With r2SCAN, we obtain for WB6 in P63/m a magnetic moment per atom of 0.0 μ_B/atom.

Calculations on orthorhombic CuInO₅As in Pnma, orthorhombic with r²SCAN+rVV10 yield a magnetic moment per atom of 0.0 μ_B/atom.

With r2SCAN, we obtain for monoclinic In₂CuGe₂N₅ in Cc, monoclinic a magnetic moment per atom of 0.0 μ_B/atom.

With r2SCAN, we obtain for orthorhombic VMgLiO₄ in Cmcm, orthorhombic a magnetic moment per atom of 0.0 μ_B/atom.

Calculations on Sc2S3 in R-3c with r2SCAN yield a magnetic moment per atom of 0.0 μ_B/atom.

Calculations on HfSnO3 in R-3 with r2SCAN yield a magnetic moment per atom of 0.0 μ_B/atom.

Calculations on orthorhombic ZnCuMnP₂ in Pmmn, orthorhombic with r²SCAN+rVV10 yield a magnetic moment per atom of 0.0 μ_B/atom.

Calculations on KV4S8 in P-6m2 with r2SCAN (remark: the magnetic order is undecided) yield a magnetic moment per atom of 0.0 μ_B/atom.

Calculations on cubic Ta₂Mn₂Ba₃O₁₂ in Pn3̄m, cubic with r²SCAN+U yield a magnetic moment per atom of 0.0 μ_B/atom.

With r2SCAN, we obtain for orthorhombic Sr₄ON₂ in Cmc2₁, orthorhombic a magnetic moment per atom of 0.0 μ_B/atom.

With r²SCAN+rVV10, we obtain for monoclinic HBO₂ in Cc, monoclinic a magnetic moment per atom of 0.0 μ_B/atom.

Calculations on rhombohedral OsCrNi₂O₆ in R3̄, rhombohedral with r²SCAN+U yield a magnetic moment per atom of 0.4 μ_B/atom.